DFT results

SiH3Cl* → SiH3* + Cl* over Si-terminated CoSi2(111) in the presence of 1.3 iPr-amd per nm², 1.49 nm² cell, iPr-amd: N,N'-diisopropylacetamidinate / RPBE//rev-vdW-DF2 (remark: the reactant is unbound in this method, so this means little) / E_TS − E_IS, with the adsorbed reactant as initial state 1.43 eV
dissociation of BHOC(CF3)(CHC(CF3)(O))* into hfac* and BH* on the Rh(100) surface, hfac: hexafluoroacetylacetonate / rev-vdW-DF2 (remark: this method missed its lab check; further bonds break past the saddle) / E_TS − E_IS, with the adsorbed reactant as initial state 0.70 eV
surface reaction CH3NCH* → CH2NCH* + H* over η2-CuAl(001) (Al/Cu termination, b < c < a setting) / rev-vdW-DF2 (remark: this method missed its lab check; the barrier may be too low, as DFT didn't follow the whole path) / E_TS − E_IS, with the adsorbed reactant as initial state 1.12 eV
Ru(acac)2(CO)2(ads) → Ru(CH3C(O)CHC(CH2)O)(acac)(CO)2(ads) + H(ads) on Zn-precovered Ru(0001) (15.7 Zn/nm²), 1.59 nm² cell, acac: acetylacetonate / RPBE//rev-vdW-DF2 (remark: the reactant is unbound in this method, so this means little) / E_TS − E_IS, with the adsorbed reactant as initial state 2.88 eV
the reaction Ni(CH2CHCH2)(Cp)* → Ni(cyclo[CCHCHCHCH])(CH2CHCH2)* + H* on Ni-terminated δ-Ni2Si(100) (axes b < a < c) precovered with 1.9 CH2CHCH2 per nm², 1.05 nm² cell / optB88-vdW//rev-vdW-DF2 (remark: the same calculation in rev-vdW-DF2 missed its lab check on clean surfaces' barriers; the layer rearranges into a higher form than its reference, and a lower one may exist; an adsorbate's ring lies on the surface, and has nearly left its metal; the barrier may be too high, as the path starts above the reactants' lowest state) / E_TS − E_IS, with the adsorbed reactant as initial state 1.25 eV
Ni(iPr-amd)2* → Ni(CH3CH(CH3)NC(CH3)NC(CH3)CH3)(iPr-amd)* + H* on Al/Ni-terminated NiAl(110) in the presence of 1.8 preadsorbed CH3CH(CH2)CH3 per nm², 1.64 nm² cell, iPr-amd: N,N'-diisopropylacetamidinate / r²SCAN+rVV10//rev-vdW-DF2 (remark: the same calculation in rev-vdW-DF2 missed its lab check on clean surfaces' barriers) / E_TS − E_IS, with the adsorbed reactant as initial state 1.26 eV
the reaction Ti(CH3)Cl2* → TiCl2* + CH3* on Si/Ti-terminated Ti5Si3(0001) / rev-vdW-DF2 (remark: this method missed its lab check; the program warned about an electronic state) / E_TS − E_IS, with the adsorbed reactant as initial state 0.58 eV
SiH3Cl* → SiH3* + Cl* on Si-terminated NbSi2(10-12) with 9.1 Cl nm⁻² preadsorbed, simulation cell of 1.53 nm² in the surface plane / r²SCAN+rVV10//rev-vdW-DF2 (remark: the same calculation in rev-vdW-DF2 missed its lab check on clean surfaces' barriers; the surface itself rearranges; the layer rearranges into a lower form than its reference; an adsorbed state may be short-lived; the layer has a lower arrangement that the search missed; the barrier may be too high, as the path starts above the reactants' lowest state; counts from the reactant's rearranged layer; the top may be too high, as its layer is in a higher form than the reactant's; the search may have missed a lower arrangement of the layer; may include a further rebuilding of the surface) / E_TS − E_IS, with the adsorbed reactant as initial state 2.91 eV